DFT results

[PET-OMat-S (machine-learned potential)] Ni6Zn2C (Fm-3m): polycrystalline longitudinal sound velocity = 5.773 km/s, transverse wave speed c_T in a polycrystalline solid = 3.015 km/s, Debye temperature from elastic wave velocities = 454.3 K
[DFT (PBEsol)] AgCu (Pmma): softest optical mode frequency at q = 0 (negative if unstable) = 76.05 cm-1, electron-phonon coupling parameter = 0.195, electronic mean free path at T = 300 K = 28.95 nm